Within r2SCAN, MnHfN₂ [I4₁/amd, tetragonal] is found to have a shear modulus of 132 GPa and a Young's modulus of 324 GPa.

Within r2SCAN, BeP₂N₄ [I-4, tetragonal] is found to have a shear modulus of 145 GPa and a Young's modulus of 347 GPa.

ε-ZrH2 [I4/mmm] was studied in r2SCAN, where its shear modulus equals 27 GPa and its Young's modulus equals 75 GPa.

Within r2SCAN, ErCrCoSi₂ [P4/mmm, tetragonal] is found to have a shear modulus of 89 GPa and a Young's modulus of 217 GPa.

Within r2SCAN+rVV10, Y₂SnSe₄ [R-3m, rhombohedral] is found to have a shear modulus of 17 GPa and a Young's modulus of 45 GPa.

La₂O₃ [Pbcn, orthorhombic] was studied in r2SCAN, where its shear modulus equals 45 GPa and its Young's modulus equals 121 GPa.

Within r2SCAN, Mn3Al [I4/mmm] is found to have a shear modulus of 71 GPa and a Young's modulus of 173 GPa.

NaCa₃Mn₄Te₈ [R-3m, rhombohedral] was studied in r2SCAN, where its shear modulus equals 22 GPa and its Young's modulus equals 57 GPa.

Within PBEsol, PtGa₂ [I4₁/acd, tetragonal] is found to have a shear modulus of 40 GPa and a Young's modulus of 109 GPa.

Li2TlBi [Fm-3m] was studied in r2SCAN+rVV10, where its shear modulus equals 23 GPa and its Young's modulus equals 57 GPa.

AlVO(BO₃) [Pnma, orthorhombic] was studied in r2SCAN+U, where its shear modulus equals 93 GPa and its Young's modulus equals 239 GPa.

Within r2SCAN+rVV10, ThOTe [P4/nmm] is found to have a shear modulus of 55 GPa and a Young's modulus of 135 GPa.

Within r2SCAN, Hf2Nb3S2 [I4/mmm] is found to have a shear modulus of 50 GPa and a Young's modulus of 127 GPa.

Within r2SCAN+rVV10, CaAgSb [Pnma] is found to have a shear modulus of 30 GPa and a Young's modulus of 76 GPa.

Within r2SCAN, antiperovskite Mg₃SbN is found to have a shear modulus of 68 GPa and a Young's modulus of 162 GPa.

HfTi2Mn8Zn [Cm] was studied in r2SCAN, where its shear modulus equals 71 GPa and its Young's modulus equals 160 GPa.

Z-phase CrTaN was studied in r2SCAN, where its shear modulus equals 181 GPa and its Young's modulus equals 444 GPa.

Within r2SCAN, NaCdAs [P4/nmm, tetragonal] is found to have a shear modulus of 19 GPa and a Young's modulus of 49 GPa.

Within r2SCAN, V₆InSn [Pm-3, cubic] is found to have a shear modulus of 63 GPa and a Young's modulus of 160 GPa.

Er₂Mn₃Rh₄B₆ [R-3m, rhombohedral] was studied in r2SCAN, where its shear modulus equals 82 GPa and its Young's modulus equals 210 GPa.

Within r2SCAN, Cr₃Ge [P4/mmm, tetragonal] is found to have a shear modulus of 61 GPa and a Young's modulus of 148 GPa.

Dy2MgS4 [Cmc21] was studied in PBEsol, where its shear modulus equals 37 GPa and its Young's modulus equals 96 GPa.

Zr₄Sb₂O₁₃ [C2/c, monoclinic] was studied in r2SCAN, where its shear modulus equals 84 GPa and its Young's modulus equals 218 GPa.

V5SiO8 [F-43m] was studied in r2SCAN+U, where its shear modulus equals 77 GPa and its Young's modulus equals 205 GPa.